formula	space group	system	theory	remark	result	lab value
HfZrTi<sub>2</sub>N<sub>4</sub>	P4mm	Pb<sub>Ti</sub> (site 2 of 2), 1 out of 8	r2SCAN	-	a-axis length 3.173 Å; unit cell dimension c 8.948 Å; ⟨d<sub>NN</sub>⟩ (dopant site, 6-fold coordination) 2.411 Å; per-atom volume change ΔV/V<sub>0</sub> 4.225 %	-
L12 Ni<sub>3</sub>Sn	-	Ir<sub>Ni</sub>, Ir doping level: 8.33%	r2SCAN	-	a-axis length 3.718 Å; ⟨d<sub>NN</sub>⟩ (dopant site, 12-fold coordination) 2.659 Å; per-atom volume change ΔV/V<sub>0</sub> 2.430 %	-
Y<sub>3</sub>Zn<sub>2</sub>Ga<sub>4</sub>	C2/m	-	r2SCAN	-	a-axis length 10.63 Å; b-axis lattice constant 4.312 Å; unit cell dimension c 8.361 Å	-
Mn<sub>2</sub>PdNi<sub>9</sub>	P4/mmm	Fe<sub>Mn</sub>, Fe doping level: 25%	PBEsol	-	a-axis length 3.529 Å; unit cell dimension c 10.61 Å; ⟨d<sub>NN</sub>⟩ (dopant site, 12-fold coordination) 2.471 Å; per-atom volume change ΔV/V<sub>0</sub> -0.376 %	-
SrFeO<sub>6</sub>I	P312	-	r2SCAN	not the ground state	a-axis length 5.202 Å; unit cell dimension c 5.349 Å	-
defect chalcopyrite CdAl<sub>2</sub>S<sub>4</sub>	-	-	PBEsol	-	a-axis length 5.522 Å; unit cell dimension c 10.14 Å	a = 5.552 Å (tetragonal, single crystal)
Ni7Au2	P-31m	Pt substituting for Ni (next to 6 Au and 6 Ni), 1 in 21	r2SCAN	-	a-axis length 4.576 Å; unit cell dimension c 6.225 Å; ⟨d<sub>NN</sub>⟩ (dopant site, 12-fold coordination) 2.669 Å; per-atom volume change ΔV/V<sub>0</sub> 1.938 %	-
Hf3VN4	R-3m	Nb substituting for Hf (site 1 of 3), 5.56% Nb	r2SCAN	-	a-axis length 3.161 Å; unit cell dimension c 60.46 Å; ⟨d<sub>NN</sub>⟩ (dopant site, 6-fold coordination) 2.299 Å; per-atom volume change ΔV/V<sub>0</sub> -0.263 %	-
Hg<sub>2</sub>PCl<sub>2</sub>	C2/m	Pb<sub>P</sub>, 1 out of 6	r2SCAN	-	a-axis length 9.389 Å; b-axis lattice constant 7.950 Å; unit cell dimension c 7.737 Å; ⟨d<sub>NN</sub>⟩ (dopant site, 4-fold coordination) 2.727 Å; per-atom volume change ΔV/V<sub>0</sub> 7.238 %	-
RuAsP	P2/m	Sb<sub>As</sub>, 1 out of 8	r2SCAN	-	a-axis length 5.316 Å; b-axis lattice constant 2.966 Å; unit cell dimension c 6.101 Å; ⟨d<sub>NN</sub>⟩ (dopant site, 4-fold coordination) 2.532 Å; per-atom volume change ΔV/V<sub>0</sub> 1.900 %	-
MgLaRu<sub>2</sub>Ge<sub>2</sub>	P4mm	-	r2SCAN	-	a-axis length 4.304 Å; unit cell dimension c 6.463 Å	-
A15 V<sub>3</sub>Ir	-	Zn<sub>Ir</sub>, 1 out of 8	r2SCAN	-	a-axis length 4.754 Å; ⟨d<sub>NN</sub>⟩ (dopant site, 12-fold coordination) 2.667 Å; per-atom volume change ΔV/V<sub>0</sub> -0.132 %	-
ZnGeN2	R3m	-	r2SCAN	-	a-axis length 3.184 Å; unit cell dimension c 15.82 Å	-
Zr<sub>2</sub>AgIn	P4/mmm	-	r2SCAN	-	a-axis length 3.138 Å; unit cell dimension c 8.450 Å; density 8.087 g cm⁻³; average nearest-neighbor distance 3.037 Å; minimum interatomic distance 3.010 Å	-
Ga<sub>3</sub>Al<sub>2</sub>P<sub>4</sub>Sb	R3m	-	HSE06	-	a-axis length 3.961 Å; unit cell dimension c 48.58 Å; density 3.840 g cm⁻³; average nearest-neighbor distance 2.389 Å; minimum interatomic distance 2.357 Å	-
Al<sub>3</sub>PAsSb	P1	-	r2SCAN	-	a-axis length 4.083 Å; b-axis lattice constant 7.089 Å; unit cell dimension c 10.81 Å	-
AuCuSi	F-43m	-	r2SCAN	-	a-axis length 5.743 Å	-
NbV<sub>2</sub>	P6<sub>3</sub>/mmc	Hf<sub>V</sub> (6-fold site), 1 out of 24	r2SCAN	-	a-axis length 5.092 Å; unit cell dimension c 8.165 Å; ⟨d<sub>NN</sub>⟩ (dopant site, 6-fold coordination) 2.624 Å; per-atom volume change ΔV/V<sub>0</sub> 1.378 %	-
L12 TaCo3	Pm-3m	W substituting for Ta, 25% W	r2SCAN	-	a-axis length 3.589 Å; ⟨d<sub>NN</sub>⟩ (dopant site, 12-fold coordination) 2.517 Å; per-atom volume change ΔV/V<sub>0</sub> -0.914 %	-
AgIn<sub>3</sub>	Pm-3m	Mg<sub>In</sub> (10-fold site), 1 out of 18	r2SCAN	-	a-axis length 6.705 Å; ⟨d<sub>NN</sub>⟩ (dopant site, 10-fold coordination) 3.143 Å; per-atom volume change ΔV/V<sub>0</sub> -0.818 %	-
Zn<sub>2</sub>SiO<sub>4</sub>	I-42d	Mg<sub>Zn</sub>, 1 out of 8	HSE06	-	a-axis length 7.037 Å; unit cell dimension c 6.488 Å; ⟨d<sub>NN</sub>⟩ (dopant site, 4-fold coordination) 1.966 Å; per-atom volume change ΔV/V<sub>0</sub> -0.200 %	-
ZrTaIr2	P4/mmm	-	r2SCAN	-	a-axis length 2.990 Å; unit cell dimension c 7.526 Å; density 16.21 g cm⁻³; average nearest-neighbor distance 2.778 Å; minimum interatomic distance 2.723 Å	-
La<sub>4</sub>N<sub>2</sub>SSe<sub>2</sub>	C2/m	-	r2SCAN	-	a-axis length 15.56 Å; b-axis lattice constant 4.078 Å; unit cell dimension c 7.429 Å; density 5.800 g cm⁻³; average nearest-neighbor distance 2.553 Å; conventional unit-cell parameter β 110.0 °	-
YTe<sub>2</sub>	P4/nmm	-	r2SCAN	-	a-axis length 4.450 Å; unit cell dimension c 8.889 Å	a = 4.291, c = 8.912 Å (Cu2Sb type)